Computed values

product complex of the gas-phase protolysis Rh(CH2CHCHCH2)Cp + N2H4 → Rh(CH2CHCHCH2)(NH2NH) + CpH, singlet by ωB97X-D3(BJ) -> entropy at 298 K and 1 bar relative to the separated reactants -180.7 J/(mol K), total Hirshfeld charge on the first reactant's atoms 0.01 e
clean monoclinic HfO₂(001) surface, etch step CHF3(g) → CHF2 (on 1 Hf and 1 O) + F (on 2 Hf) (CHF3 breaking its C-F bond), 1.06 nm² cell by RPBE//r2SCAN+rVV10 (remark: not checked against measurements; the surface is metastable, as it has a lower form) -> adsorption energy before reaction (negative if bound) 0.14 eV, reaction energy (from the separated reactants to the product) -1.84 eV
Mo₂RuB₂ (Pnnm), r2SCAN structure, axes c < a < b by HSE06 + Boltzmann transport with a constant mean free path (remark: the same calculation in r2SCAN missed its lab check; the mean Hall coefficient's sign depends on the scattering that is assumed; so anisotropic that a polycrystal's value can lie far from the mean) -> ordinary weak-field Hall coefficient at 295 K (negative if electron-like) (field along a) -2.08 ×10⁻¹⁰ m³/C, ordinary weak-field Hall coefficient at 295 K (negative if electron-like) (field along b) -0.217 ×10⁻¹⁰ m³/C, ordinary weak-field Hall coefficient at 295 K (negative if electron-like) (field along c) 0.304 ×10⁻¹⁰ m³/C, ordinary weak-field Hall coefficient at 295 K (negative if electron-like) (averaged over directions) -0.665 ×10⁻¹⁰ m³/C
baddeleyite (ZrO₂), carbon substitutional on oxygen, charge +2, spin 1, on the O site with 3 Zr at a mean 2.09 Å, about C1 symmetry, nucleus: Zr with 6 O at 2.03 to 2.19 Å and 1 C at 2.40 Å, 2.4 Å from the atom with the most spin by DD-PBE0 on HSE06 geometries (remark: this charge is never the stable one; the ground state is unsure; the isotropic part lacks core polarization) -> axial ⁹¹Zr hyperfine coupling b (A∥ = a + 2b) -5.49 MHz
a-InGaZnO (In:Ga:Zn = 4:1:1), O atom (bonded to 3 In at 2.13 to 2.21 Å), defect-free, quenched sample 1 by LAK on r2SCAN geometries (remark: such values missed their lab check; a learned potential made the glass) -> quadrupole coupling C_Q of ¹⁷O 3.23 MHz
TiN (Fm3̄m), nickel impurity atoms dissolved, rich limits set by the pure elements or spontaneous vacancies, ignoring other compounds by RPBE on r2SCAN geometries (remark: the same calculation in r2SCAN missed its lab check; may not be converged with the cell's size; this route is in doubt) -> equilibrium activation energy of diffusion by Ti vacancies, from its most stable site (Ti-rich) 4.70 eV, equilibrium activation energy of diffusion by Ti vacancies, from its most stable site (N-rich) 2.11 eV
gas-phase abstraction Cu(iPr-amd) + CH3 → Cu(CH3CH(CH3)NC(CH3)NC(CH3)CH3) + CH4, iPr-amd: N,N'-diisopropylacetamidinate by r2SCAN-D4//ωB97X-D3(BJ) (remark: the same calculation in ωB97M-V missed its lab check on transition metals' reaction enthalpies) -> reaction enthalpy at 298 K -128.3 kJ/mol
Σ35 (513)[11-2] symmetric tilt grain boundary in fcc Ir by LAK + Landauer transport (remark: the same calculation in r2SCAN missed its lab check) -> specific resistance 0.534 fΩ m², mean electron reflection probability 51.6 %, Landauer conductance per area 0.9672 ×10¹⁵ S/m²
non-crystalline La₂Si₂O₇, reaction La-O + H2O → La-OH + H-O of one molecule with one La-O bond, at one 2.16 Å bond picked for a low transition state, with the attacked La bonded to 6 O, and the leaving O to 3 La at angles of 127° and 138° to the bond by r2SCAN on r2SCAN+rVV10 geometries (remark: barely checked against measurements; a learned potential made the glass; other bonds change too; probably about 0.2 eV too low, to judge by coupled cluster on molecules; the search is unsure in glasses with a metal; the attacked bond doesn't fully break; a higher saddle may lie on the way) -> activation barrier (from the molecule's lowest state beside the bond) 0.63 eV
two-atom system of uncharged Nb and Ru in free space, lowest electronic state found, head-on collision, by centre-of-mass energy by scalar-relativistic LDA (remark: not checked against measurements) -> distance of closest approach (at 1000 eV) 0.673 Å, distance of closest approach (at 3000 eV) 0.4775 Å
amorphous TiO2 with 4.1 OH per nm², reaction C4H9S* → C4H8 + S* + H* at a full inhibitor layer of butanethiol (bound by BuSH + OH* → C4H9S* + H2O; 2.7 per nm²), 1.46 nm² cell by optB88-vdW//r2SCAN+rVV10 (remark: r2SCAN+rVV10 missed its lab check on layers' densities and losses; one patch of a glass that a learned potential made; other bonds change too) -> reaction energy (to the adsorbed products) 1.17 eV, reaction energy (to the separated products) 1.96 eV, desorption energy of the gaseous product 0.80 eV
pristine Cu(111), C atom (bonded to 2 H, O and C; one of 2 alike) of intact adsorbed ethylene glycol, coverage 1.14 per nm² by r2SCAN on r2SCAN+rVV10 geometries -> Bader charge of C (ground state) 0.53 e, Bader charge of C (with the core hole, counting its charge) -0.56 e, adsorbate's gain of Bader electrons with the core hole (which overstates the charge transfer) 0.37, range of the initial-state C 1s shifts over the like atoms (highest less lowest) 0.10 eV
bare a-Al₂O₃, tetrakis(dimethylamido)hafnium adsorbed on a full inhibitor layer of (dimethylamino)trimethylsilane (bound by SiMe3(NMe2) → SiC4H12N* + CH3*; 0.9 per nm²), 1.11 nm² cell, gas at 10 Pa by transition-state theory on HSE06-D3(BJ)//r2SCAN+rVV10 (remark: not checked against measurements; one patch of a glass that a learned potential made; with estimated vibrations) -> log10 of the equilibrium fractional coverage by the intact molecule, ignoring reactions (250 °C) -3.6
Rh(CO) adsorbed on the Rh(211) surface by rev-vdW-DF2 -> shortest bond from adsorbate Rh to surface Rh 2.55 Å, shortest bond from adsorbate C to surface Rh 2.11 Å, Rh-C bond length within the adsorbate 2.04 Å, C-O bond length within the adsorbate 1.19 Å
atomic N adsorbed on α-cristobalite SiO2(101) with 2.4 OSiMe3 and 2.4 OH per nm², coverage 0.61 per nm², reacted: CH3N (with CH3 from the surface, on Si) by HSE06-D3//r2SCAN+rVV10 (remark: not checked against measurements; one of several forms of this termination; other products may be lower) -> reactive adsorption energy from the gas (negative if exothermic) -3.69 eV
2H-MoS₂ (P6₃/mmc), vanadium substitutional on molybdenum by r2SCAN+rVV10 -> Bader charge of the V atom (defect charge -1) 1.45 e
SiO₂/Si(110), Si atom (bonded to 4 O at 1.57 to 1.81 Å; 0.0 Å from the defect's centre; 4.0 Å into the amorphous SiO2 from the interface) at a Si dangling bond (backed by three O) (charge +1; 4.0 Å into the amorphous SiO2 from the interface) in a stack by hybrid DFT (HSE06) (remark: one small model of the interface; atoms move off their sites) -> intrinsic-atomic-orbital (IAO) charge of Si (ground state) 1.84 e
amorphous InGaZnO₄ generated with a cooling rate of 270 K/ps, O atom (bonded to 1 In, 1 Ga and 1 Zn at 1.81 to 2.08 Å), defect-free, quenched sample 6 by HSE06 on r2SCAN geometries (remark: such values missed their lab check; a learned potential made the glass) -> quadrupole coupling C_Q of ¹⁷O 5.16 MHz
amorphous Ga₂O₃ (a-Ga₂O₃), H atom (no metal; nearest O at 2.38 and 2.60 Å) with the most spin in its sphere at interstitial H (charge 0; as unbonded H; nearest metals Ga at 2.6 Å, Ga at 2.9 Å, Ga at 2.9 Å, Ga at 2.9 Å and Ga at 3.0 Å) by HSE06 on r2SCAN geometries (remark: a learned potential made the glass; the structure isn't a minimum in HSE06; this form is never the stable one in HSE06) -> isotropic ¹H hyperfine coupling 1392 MHz, principal ¹H hyperfine value (smallest in size) 1388 MHz, principal ¹H hyperfine value (middle in size) 1391 MHz, principal ¹H hyperfine value (largest in size) 1396 MHz
the gas-phase dissociative ionization e⁻ + Co(NMe2)2 → Co(NMe2) + NMe2⁺ + 2 e⁻ by B2GP-PLYP-D3(BJ)//ωB97X-D3(BJ) (remark: not checked against measurements; a ground state's spin is unsure; the ion is taken intact, though it has a lower isomer) -> thermochemical threshold energy at 0 K 11.99 eV
gaseous VCl3(OEt) by ωB97M-V//PBE0-D3(BJ) -> ground-state spin multiplicity 2
Ga_S in free-standing monolayer 2H-WS₂ by r2SCAN+rVV10 (remark: not checked against measurements) -> formation energy when neutral (from solid Ga and α-S) 3.85 eV
the reaction BH2Cl* → BH2* + Cl* on Mo(111) by rev-vdW-DF2 (remark: this method missed its lab check) -> activation barrier from the adsorbed reactant 0.02 eV, energy of the transition state relative to the gas-phase reactant -2.54 eV
pristine Ru(0001), O atom (bonded to N) of intact adsorbed NO, coverage 0.99 per nm² by RPBE ΔSCF on r2SCAN+rVV10 geometries (remark: not checked against measurements) -> core-level O 1s binding-energy shift (relative to O bonded to 2 H in gaseous H2O, after adding the adsorbate-free surface's work function) -4.75 eV
Al(C₂H₅)₃F(ads) → Al(C₂H₅)₃(ads) + F(ads) on Al-terminated Al₃Ti(110) by RPBE//rev-vdW-DF2 (remark: only an estimate, as no saddle converged; a reactant or product has no intact minimum) -> activation barrier from the adsorbed reactant 0.68 eV
Ag, rhenium substitutional by DFT (PBEsol) -> local moment on the solute 0.0 μB, change in the total moment from the defect 0.0 μB
otherwise H-covered Ge(001)-2×1, reaction GeH2(g) → GeH2* (addition to dangling bonds; the Ge atom bridges the two sites) at the two atoms of one dimer (bare Ge and bare Ge), 2.56 nm² cell by rev-vdW-DF2//r2SCAN+rVV10 (remark: not checked against measurements) -> reaction energy (from the separated reactants to the product) -2.15 eV
bare W(110) versus amorphous Si₃N₄ with 4.3 NH₂ and 4.3 NH per nm², initial uptake of tetraisopropoxohafnium after the inhibitor bis(dimethylamino)dimethylsilane (100 Pa; a full layer wherever it stays), precursor at 10 Pa by transition-state theory on rev-vdW-DF2//r2SCAN+rVV10 (no better than guessing on published processes) (remark: this method missed its lab check on sticking probabilities; first steps on ideal surfaces, not a film's selectivity; one patch of a glass that a learned potential made; the slab has a lower form; this approach missed its lab check on selectivity; uptake on W(110) may be too high) -> log10 of the uptake rate on W(110) over that on Si3N4 (150 °C) -16.8, log10 of the uptake rate on W(110) over that on Si3N4 (250 °C) -14.1, log10 of the uptake rate on W(110) over that on Si3N4 (350 °C) -11.9
two-atom system of uncharged Mn and Tc in free space, lowest electronic state found, classical scattering by the repulsive part of the potential, by centre-of-mass energy by scalar-relativistic r2SCAN (remark: not checked against measurements) -> momentum-transfer cross section (at 100 eV) 3.54 Å², momentum-transfer cross section (at 300 eV) 2.32 Å², momentum-transfer cross section (at 1000 eV) 1.35 Å², momentum-transfer cross section (at 3000 eV) 0.712 Å²
gaseous Sn(iPr)(NMe2)3⁻, doublet, anion of: tris(dimethylamido)(isopropyl)tin by ωB97X-D3(BJ) -> lowest Hirshfeld spin population on one dimethylamido ligand 0.02, highest Hirshfeld spin population on one dimethylamido ligand 0.25
gas-phase electron-impact dissociative ionization e + Ni(CO)₂(N₂) → Ni(CO)(N₂)⁺ + CO + 2e by ωB97M-V//ωB97X-D3(BJ) (remark: not checked against measurements; far from the other functionals; the double hybrid and the other functionals disagree) -> thermochemical threshold energy at 0 K 8.20 eV
germanium (space group Fd-3m) substitutionally doped with indium to 2.0×10²⁰ atoms/cm³ (0.463 atomic percent), periodic array of neutral dopants, at the undoped r2SCAN lattice, no spin-orbit coupling, conduction band edge taken at L by TASK on r2SCAN geometries (remark: not checked against measurements) -> energy of the conduction valley at Γ relative to the band edge (undoped host) -0.077 eV, change on doping in the energy of the conduction valley at Γ relative to the band edge 0.006 eV, energy of the conduction valley at 0.81 of the way from Γ to X relative to the band edge (undoped host) 0.439 eV, change on doping in the energy of the conduction valley at 0.81 of the way from Γ to X relative to the band edge -0.008 eV